[GGA-PBEsol] YRu3Si2 in P6/mmm, -1% biaxial strain in the (10-10) plane (remark: doubtful): electronic density of states near the Fermi level (within about 0.2 eV) = 0.890 states/eV per atom
[rMS-RPBEl] alpha-diplatinum silicide, -2% [110] uniaxial strain: electronic density of states near the Fermi level (within about 0.2 eV) = 0.240 states/eV per atom, mean Fermi velocity ⟨v_F⟩ = 11.01 10⁵ m/s, E(ε) − E(0) = 7.390 meV per atom, uniaxial stress σ (positive in tension) = -7.780 GPa
[r²SCAN] Sr2IrRhZn4 in Amm2, +2.25% shear strain between [001] and [100]: electronic density of states near the Fermi level (within about 0.2 eV) = 0.481 states/eV per atom, E(ε) − E(0) = 0.528 meV per atom, τ_shear = 0.355 GPa
[r²SCAN] TiNiGe in P-62m, No. 189, under biaxial strain of +0.8% in the (10-10) plane: electronic density of states near the Fermi level (within about 0.2 eV) = 0.610 states/eV per atom, E(ε) − E(0) = 1.395 meV per atom, average in-plane normal stress (+ tensile, − compressive) = 2.178 GPa
[vdW-DF-cx] FePd2Au in R-3m: electronic density of states near the Fermi level (within about 0.2 eV) = 0.635 states/eV per atom, mean Fermi velocity ⟨v_F⟩ = 4.980 10⁵ m/s, spin polarization near the Fermi level = -55.77 %, largest local spin magnetic moment μ_spin = 2.975 μB
[GGA-PBEsol] Ag4In3 in I4/mmm, No. 139 (remark: doubtful): electronic density of states near the Fermi level (within about 0.2 eV) = 0.267 states/eV per atom
[GGA-PBEsol] FeGaAl in P4_2/mmc, No. 131 (remark: not the ground state): electronic density of states near the Fermi level (within about 0.2 eV) = 0.717 states/eV per atom, spin polarization near the Fermi level = -40.79 %, isotropic shear modulus μ (Hill approximation) = 67.25 GPa, VRH-averaged elastic modulus E = 170.8 GPa, elastic constant C11 = 234.3 GPa, elastic constant C12 = -4.62 GPa
[r²SCAN] WFeNi6 in P4/mmm, No. 123: electronic density of states near the Fermi level (within about 0.2 eV) = 0.883 states/eV per atom, spin polarization near the Fermi level = -5.41 %, largest local spin magnetic moment μ_spin = 3.279 μB
[r²SCAN] Pt3Ag5 in Cmmm, No. 65, strained +4.5% in shear between [100] and [010]: electronic density of states near the Fermi level (within about 0.2 eV) = 0.417 states/eV per atom, E(ε) − E(0) = 5.795 meV per atom, τ_shear = 2.546 GPa
[r²SCAN] RhCo3Al4 in P4/mmm, +0.75% uniaxial strain along [001]: electronic density of states near the Fermi level (within about 0.2 eV) = 0.445 states/eV per atom, E(ε) − E(0) = 0.499 meV per atom, uniaxial stress σ (positive in tension) = 2.059 GPa
[GGA-PBEsol] Ba2LuWO6 in P4/mmm, No. 123, +1% [100] uniaxial strain: electronic density of states near the Fermi level (within about 0.2 eV) = 0.276 states/eV per atom, E(ε) − E(0) = 1.034 meV per atom, uniaxial stress σ (positive in tension) = 2.575 GPa
[HSE] HfAgZn6 in P4/mmm, No. 123: electronic density of states near the Fermi level (within about 0.2 eV) = 0.238 states/eV per atom